Computed values

We ran r2SCAN meta-GGA on AlN (F-43m) (in tension along [100], other stresses relaxed) (remark: past the first instability in r2SCAN) and found that its distance between the Al-N neighbours that the load stretches most (at 52.5% tensile strain) is 2.237 Å.